{"compound": "a-InGaZnO4", "system": "O atom (bonded to 1 Ga and 3 Zn; 3.73 Å from the defect) at interstitial H (charge +1; as a hydroxyl; nearest metals Zn at 2.3 Å, Zn at 2.4 Å, Zn at 2.5 Å, In at 2.5 Å and In at 2.7 Å)", "method": "r2SCAN", "remark": "not checked against measurements; a learned potential made the glass; without the cell's charged background, about 0.2 eV higher per unit of positive charge; with the core hole its sign may differ", "initial-state O 1s core-level binding energy shift relative to the O average in the defect-free film [eV]": 0.35, "initial-state oxygen 1s core-electron binding energy minus that of the same atom without the defect [eV]": 0.40}